r2SCAN+rVV10 run on Cs3ThCl7 in R-3m finished: enthalpy of formation = -2.44 eV atom⁻¹
PBE run on Na4(BO3)Cl in P-6m2, No. 187 finished: enthalpy of formation = -1.80 eV atom⁻¹